Co on Si's site near the interface of pseudomorphic Si0.75Ge0.25 on Si(001), distance from interface 1 into Si$_{0.75}$Ge$_{0.25}$ = 2.1 Å, 4 bonds to Si
functional: DFT-HSE06
remark: one site in one model
defect level above the Si$_{0.75}$Ge$_{0.25}$ VBM for a change of charge from -1 to -2 with atoms frozen in the initial-state geometry: 0.81 eV
structural relaxation energy after vertical charging, q = -1 to q = -2: 0.11 eV
defect level above the Si$_{0.75}$Ge$_{0.25}$ VBM for a change of charge from -2 to -1 with atoms frozen in the initial-state geometry: 0.58 eV
structural relaxation energy after vertical charging, q = -2 to q = -1: 0.11 eV
ΔQ (-1/-2): 1.8 amu^½ Å